Compound	System	Method	Calculated smallest direct gap [eV]	experiment
cubic zinc sulphide	+0.8% biaxial strain in the (001) plane	GW (G₀W₀@PBE)	3.313	unstrained ZnS (zincblende, F-43m): band gap 3.8 eV (direct)